First-principles data

Task: estimate the the study of adsorption in BEEF-vdW (on RPBE's structures) result for the BaRhBi(101) surface in Pnma (slab: large).
Answer: BEEF-vdW ensemble uncertainty in the C adsorption energy 0.28 eV, standard deviation σ_BEEF of the binding energy of adsorbed CH3 0.15 eV and BEEF-vdW error estimate for the adsorption energy of C relative to that of CH3 0.30 eV

Q: What does the study of adsorption in BEEF-vdW (on RPBE's structures) give for the HfZr2Ni4Sb4(110) surface in P-42m (slab: large)?
A: The BEEF-vdW ensemble uncertainty in the C adsorption energy is 0.15 eV, the standard deviation σ_BEEF of the binding energy of adsorbed CH3 is 0.16 eV and the BEEF-vdW error estimate for the adsorption energy of C relative to that of CH3 is 0.20 eV.